Calculated properties

[GGA-PBEsol] Fe3GaSi2 (space group P6/mmm): density of states within about 0.4 eV of the Fermi level = 0.522 states/eV per atom, shear modulus (Hill average) = 104.4 GPa, Young's modulus (Hill average) = 262.1 GPa, elastic constant C11 = 340.4 GPa, elastic constant C12 = 129.1 GPa, elastic constant C13 = 86.13 GPa
[GGA-PBEsol] SiC3 (space group P31m): shear modulus (Hill average) = 261.1 GPa, Young's modulus (Hill average) = 604.5 GPa, highest zone-centre vibration of the computed cell = 1092 cm⁻¹, energy of mixing from Si and C in the P63/mmc structure = 270.6 meV/atom, Poisson's ratio (Hill average) = 0.158, Vickers hardness (empirical estimate) = 39.42 GPa
[r2SCAN meta-GGA] Hf2Ru (space group P-3m1): density of states within about 0.2 eV of the Fermi level = 1.166 states/eV per atom
[PET-OMAD-S (machine-learned potential)] W2V2CN3 (space group Pmm2): shear modulus (Hill average) = 188.7 GPa, Young's modulus (Hill average) = 476.6 GPa, Poisson's ratio (Hill average) = 0.263, longitudinal speed of sound in a polycrystal = 7.109 km/s, transverse speed of sound in a polycrystal = 4.034 km/s, elastic Debye temperature = 633.4 K